{"compound": "Y2ScAlO6(11-20) surface", "space_group": "P-6m2, #187", "system": "film thickness 7.0 Å", "method": "PBEsol", "ionization energy [eV]": 5.14}
{"compound": "Zr2CSe(11-20) surface", "space_group": "R-3m, #166", "system": "film thickness 3.5 Å", "method": "PBE", "work function [eV]": 3.32}
{"compound": "RuOCl2", "space_group": "Immm, #71", "system": "sheet, 3 monolayers", "method": "LDA", "density of states within about 0.2 eV of the Fermi level [states/eV per atom]": 0.252}
{"compound": "scheelite-type RbTcO4(001) surface", "space_group": "I41/a, #88", "system": "film thickness 6.5 Å", "method": "PBEsol", "electron affinity [eV]": 3.79}
{"compound": "Ag2Cu2Al", "space_group": "R3m, #160", "method": "r2SCAN", "density of states within about 0.2 eV of the Fermi level [states/eV per atom]": 0.278}
{"compound": "Cu6AlSn", "space_group": "Pmm2", "system": "neutral Cu vacancy (site 1 of 4), 32-atom cell", "method": "PBE", "density of states within about 0.4 eV of the Fermi level [states/eV per atom]": 0.295}
{"compound": "TiO2-II", "space_group": "Pbcn, #60", "system": "Ga substituting for Ti (Ga_Ti), x_Ga = 25%", "method": "LDA", "net spin moment of the cell [μB]": 1, "largest spin moment on one atom [μB]": 0.243}
{"compound": "NaCu2", "space_group": "Fd-3m, #227", "system": "Zn substituting for Cu (Zn_Cu), 1 of 16 replaced", "method": "r2SCAN", "density of states within about 0.4 eV of the Fermi level [states/eV per atom]": 0.280}
{"compound": "NbW2MoSe8", "space_group": "Pmm2, #25", "system": "neutral Se vacancy (V_Se) (next to 1 Mo and 2 W), cell size N_atoms = 24", "method": "GFN1-xTB (tight binding)", "density of states within about 0.4 eV of the Fermi level [states/eV per atom]": 0.431}
{"compound": "Pt4S3Se5", "space_group": "P3m1", "system": "Cl substituting for S (site 1 of 3), 1 in 9", "method": "vdW-DF-C09", "density of states within about 0.4 eV of the Fermi level [states/eV per atom]": 0.268}
{"compound": "Si6CSn2Ge3", "space_group": "Cm", "method": "PBEsol", "density of states within about 0.4 eV of the Fermi level [states/eV per atom]": 0.188}
{"compound": "PbSn2SSe2", "space_group": "P-3m1", "system": "(10-10) surface, 3.6 Å film", "method": "PET-OMat-S (machine-learned potential)", "surface energy [J/m2]": 0.35}
{"compound": "NiFe(001) surface", "space_group": "Pmma, #51", "system": "film thickness 4.3 Å", "method": "EAM (force field)", "remark": "doubtful", "surface energy [J/m2]": 1.65}
{"compound": "ScTi3N4", "space_group": "Pm-3m, #221", "method": "PBEsol", "density of states within about 0.4 eV of the Fermi level [states/eV per atom]": 0.376}
{"compound": "InGaAl2P4", "space_group": "P-42m, #111", "system": "Sn substituting for In (Sn_In), 1 of 4 replaced", "method": "PBE+D3", "computed widest gap near the Fermi level [eV]": 1.448, "computed gap between filled and empty levels [eV]": 0.000}
{"compound": "Pb2SSe", "space_group": "R-3m, #166", "system": "neutral Se vacancy (V_Se), 28-atom supercell, elemental reference states", "method": "MACE-MPA-0 (machine-learned potential)", "defect formation energy [eV]": 1.96}